Simulation summary

When the gas-phase dissociative ionization e⁻ + AlCl(SMe) → AlCl + SMe⁺ (rearranged) + 2 e⁻ is calculated with B2GP-PLYP-D3(BJ)//ωB97X-D3(BJ) (remark: not checked against measurements), the thermodynamic threshold (T = 0 K) is 9.70 eV.
We ran HSE06 on r2SCAN geometries on an O atom (bonded to 2 In and 1 Ga at 1.86 to 2.24 Å) in non-crystalline In–Ga–Zn oxide with [In]:[Ga]:[Zn] = 3:1:1 (undefected host, quenched structure no. 6) (remark: such values missed their lab check; a learned potential made the glass) and found that its ¹⁷O quadrupole coupling constant (C_Q) is 2.71 MHz.
We ran DD-PBE0 on HSE06 geometries on B on Si's site next to Hf on Si's site in beta-Si3N4 [P63/m] (charge 0, spin 1/2, about Cs symmetry, nucleus: Hf with 5 N at 1.97 to 2.62 Å, part of the defect, 2.04 Å from the atom with the most spin) (remark: the isotropic part lacks core polarization) and found that its A_iso(¹⁷⁷Hf) is -25.7 MHz and its ¹⁷⁷Hf anisotropic hyperfine parameter b (A∥ = a + 2b) is 4.79 MHz.
We ran HSE06 on the B(N)-V(N) complex in h-boron nitride (at the measured lattice, charge 0, spin 1/2, about Cs symmetry, nucleus: B with 2 N at 1.43 to 1.46 Å, 3.56 Å from the atom with the most spin) (remark: in a test radical the isotropic part was over 25% off the all-electron value) and found that its boron-11 hyperfine tensor eigenvalue closest to zero is -5.09 MHz, its middle ¹¹B hyperfine tensor eigenvalue (ordered by magnitude) is -7.89 MHz, its boron-11 HFC principal value (largest in magnitude) is -9.19 MHz and its core-polarization contribution to the ¹¹B isotropic hyperfine coupling constant is -1.16 MHz.
We ran r2SCAN on an O atom (neighbours Zn at 1.86 Å (which has 2 O), Zn at 1.94 Å (4 O), In at 2.06 Å (5 O); 3.39 Å from the defect) at an O vacancy holding one H (charge -1; as H on metal; the missing O was bonded to 1 In and 3 Zn; nearest metals Zn at 1.7 Å, Zn at 1.9 Å, Zn at 2.0 Å, In at 2.4 Å and Zn at 3.6 Å) in non-crystalline In–Ga–Zn oxide with [In]:[Ga]:[Zn] = 1:1:4 (remark: such values missed their lab check; a learned potential made the glass; it may ionize in a larger cell; metals trap two of the electrons, and in HSE06 such forms are almost never as stable as charge +1; includes a lasting rearrangement of the glass) and found that its ¹⁷O quadrupole coupling constant (C_Q) is 4.46 MHz and its EFG asymmetry parameter η is 0.67.
When an ordered monolayer of the alcohol C12H26O (R-OH → RO* + ½ H2, R = dodecyl) on bare Al(111) (4.15 molecules per nm², 2 per cell) is calculated with r2SCAN+rVV10 on rev-vdW-DF2 geometries (remark: not checked against measurements), the bare-substrate work function is 4.15 eV.
When an O atom (bonded to 3 Zn; 2.97 Å from the defect) at an O vacancy with one H 4.0 Å away (charge -1; as H on metal; the missing O was bonded to 2 Ga and 2 Zn; the metals nearest to the vacant site are Ga at 1.3 Å, Zn at 1.8 Å, Zn at 2.0 Å, Zn at 3.1 Å and Ga at 3.6 Å) in non-crystalline In–Ga–Zn oxide with [In]:[Ga]:[Zn] = 1:3:6 is calculated with r2SCAN (remark: not checked against measurements; a learned potential made the glass; metals trap two of the electrons, and in HSE06 such forms are almost never as stable as charge +1; includes a lasting rearrangement of the glass; without the cell's charged background, about 0.2 eV higher per unit of positive charge; with the core hole its sign may differ), the initial-state O 1s core-level shift (CLS) from the mean O binding energy in the defect-free film is -0.76 eV and the change in the atom's initial-state O 1s binding energy on introducing the defect is -0.07 eV.
When a 2D PbSnSSe sheet with the SnS prototype structure, Sn and Se on the upper face and Pb and S on the lower face (homogeneous switching at fixed cell) is calculated with r2SCAN+rVV10 (remark: not checked against measurements), the polarisation switching barrier is 4.42 meV per 4-atom cell.
We ran r2SCAN + Landauer transport on the C54 TiSi2 (101) twin boundary with S substituting for Si (solute coverage 2.49 nm⁻², axes a < b < c) (remark: this method missed its lab check on pure metals' clean boundaries; the solute hardly binds there; the solute's site lies off the boundary plane; may not be converged) and found that its solute-induced increase in specific grain boundary resistance is 0.406 fΩ m², its RA is 1.39 fΩ m², its mean reflection coefficient for electrons is 47.2 % and its Landauer G/A is 0.3399 ×10¹⁵ S/m².
When Na on Sn's site next to a vacancy of O in alpha-SnO [P4/nmm] (charge +1, atom: Na with 3 O at 2.27 to 2.31 Å, part of the defect) is calculated with r2SCAN, the ground-state q_Bader(Na) is 0.87 e.
When the recoil ejection of Hf from the surface of surface of amorphous HfO2, initially bare, where 0.8 O per nm² are each replaced by 2 Br (surface-normal outward recoil, Hf with 5 Hf-O / 1 Hf-Br bonds to the surface, 1.65 Å below the topmost atom, lateral cell 1.19 nm², 0 K) is calculated with HSE06 on r2SCAN geometries (remark: not checked against measurements; a learned potential made the glass), the neutral Hf removal energy at frozen geometry is 23.52 eV.
We ran HSE06 on r2SCAN geometries on an H atom (neighbours Zn at 1.57 Å (which has 3 O), Zn at 1.74 Å (3 O); nearest O at 2.23 and 2.72 Å) at an O vacancy with one H 3.2 Å away (charge -1; as H on metal; the missing O was bonded to 1 In, 1 Ga and 2 Zn; the metals nearest to the vacant site are Ga at 1.5 Å, In at 1.9 Å, Zn at 2.2 Å, In at 3.0 Å and In at 3.6 Å) in amorphous In-Ga-Zn oxide (In:Ga:Zn = 2:1:2) (remark: such values missed their lab check, which had only other elements; a learned potential made the glass; metals trap two of the electrons, and in HSE06 such forms are almost never as stable as charge +1) and found that its quadrupolar coupling C_Q(²H) is 0.067 MHz and its EFG asymmetry parameter η is 0.60.